First-principles data

According to r2SCAN+rVV10, initially bare MgO(100), after adsorbing 17.0 HF per nm² (1.41 nm² cell) (remark: a rebuilt layer, which a real surface needn't reach; from a provisional projection) has a mean ICOHP of the intact back bonds to Mg before the modification (lifted surface O bonded to 1 H of the added atoms) of -1.41 eV and a mean ICOHP of the intact back bonds to Mg after the modification (lifted surface O bonded to 1 H of the added atoms) of -1.44 eV.